{"compound": "dissociation of adsorbed NiI₂ into adsorbed NiI and I on Ni/Si-terminated NiSi(010) (b < a < c setting)", "method": "optB88-vdW//rev-vdW-DF2", "remark": "this method puts whole depositions too far uphill", "reaction energy relative to isolated adsorbed species, without coadsorbate interactions [eV]": -0.13}